{"compound": "RhPt5", "system": "(100) slab, ca. 10 Å thick, outermost platinum exchanged for iridium", "method": "r2SCAN meta-GGA", "density of electronic states g(E) within roughly 0.2 eV on either side of the Fermi level [states/eV per atom]": 1.569}
{"compound": "Mn2Pd3Au6", "space_group": "C2/m", "system": "(001) surface, 9.8 Å film", "method": "r2SCAN meta-GGA", "density of electronic states g(E) within roughly 0.2 eV on either side of the Fermi level [states/eV per atom]": 0.289, "degree of spin polarisation around EF [%]": -5.45, "largest local spin magnetic moment μ_spin [μB]": 4.318}
{"compound": "ScNi4Cu", "space_group": "No. 216", "system": "neutral V_Cu defect, 24-atom cell, μi = μi(pure element)", "method": "HSE06 hybrid DFT", "remark": "doubtful: it includes the strain energy of another functional's geometry", "ΔEf [eV]": 1.56}
{"compound": "Sr4Zn3Ga", "space_group": "Pmm2", "system": "neutral Zn vacancy (site 1 of 3), 32-atom cell", "method": "BEEF-vdW", "density of electronic states g(E) within roughly 0.4 eV on either side of the Fermi level [states/eV per atom]": 0.830}
{"compound": "B2NP", "space_group": "No. 31", "system": "Si_B defect (4-fold site), 1/32 substitution", "method": "DFT (PBEsol)", "computed gap between the highest occupied and lowest unoccupied levels [eV]": 0.000}
{"compound": "Ca2VO4", "space_group": "No. 55", "method": "DFT (PBEsol)", "cell volume per atom [Å³ per atom]": 11.7}
{"compound": "LaScZn2", "space_group": "No. 123", "method": "DFT-LDA", "density of electronic states g(E) within roughly 0.4 eV on either side of the Fermi level [states/eV per atom]": 0.941}
{"compound": "InAl4AsSb4", "space_group": "No. 160", "system": "neutral Al_As defect, 70-atom cell, μi = μi(pure element)", "method": "SevenNet-l3i5 (machine-learned potential)", "ΔEf [eV]": 1.99}
{"compound": "BaIr4Si4", "space_group": "I4/m", "system": "Al substituting for Si, 1 in 12", "method": "r2SCAN meta-GGA", "density of electronic states g(E) within roughly 0.4 eV on either side of the Fermi level [states/eV per atom]": 0.263}
{"compound": "Ti2MoAu", "space_group": "No. 225", "system": "neutral V_Ti defect, supercell of 32 atoms", "method": "r²SCAN-L", "density of electronic states g(E) within roughly 0.4 eV on either side of the Fermi level [states/eV per atom]": 0.797}
{"compound": "Sr4PdAu3Zn4", "space_group": "Pm", "method": "DFT (PBEsol)", "density of electronic states g(E) within roughly 0.4 eV on either side of the Fermi level [states/eV per atom]": 0.542, "Voigt–Reuss–Hill shear modulus [GPa]": 21.29, "isotropic Young's modulus in the Voigt–Reuss–Hill (VRH) scheme [GPa]": 56.92, "Γ-point frequency of the computational cell's topmost phonon branch [1/cm]": 155.0, "SrPdZn–SrAuZn mixing energy (Pnma endmembers as reference) [meV/atom]": 1.098, "ν_VRH": 0.337}
{"compound": "Pt2Ni2Cu5Al(100) slab", "space_group": "No. 5", "system": "thickness t = 6.3 Å", "method": "r²SCAN+rVV10", "remark": "doubtful: it includes the strain energy of another functional's geometry", "surface energy per unit area [J/m²]": 1.96}
{"compound": "BaSnO3", "space_group": "Imma", "system": "Sr substituting for Ba, 1 in 6", "method": "optB88-vdW", "remark": "doubtful: it includes the strain energy of another functional's geometry", "ΔE_sub [eV]": 0.03}
{"compound": "NbAu2(10-10) slab", "space_group": "No. 191", "system": "thickness t = 16.0 Å", "method": "r²SCAN+SOC", "electron work function [eV]": 5.34}
{"compound": "SrYAgSTe2", "space_group": "No. 63", "system": "neutral Ag_Y defect, 36-atom cell, μi = μi(pure element)", "method": "OFR2", "remark": "doubtful: it includes the strain energy of another functional's geometry", "ΔEf [eV]": 5.47}
{"compound": "Pb2CdSeTe2", "space_group": "P-3m1", "system": "As substituting for Te, 1 in 8", "method": "r2SCAN meta-GGA", "ΔE_sub [eV]": 1.52}